DFT results

crystal  space group  system  functional  surface energy per unit area [J/m²]
NbMoB  Cmcm  (151) surface  r2SCAN  3.2
Ni2HfSb  P63/mmc  (10-12) surface, no spin  r2SCAN  1.6
C15 HfNi2  Fd-3m  (100) surface, no spin  r2SCAN  2.3
Sm2PdGa3  Cm, no. 8  (11-2)-oriented surface  r2SCAN  1.1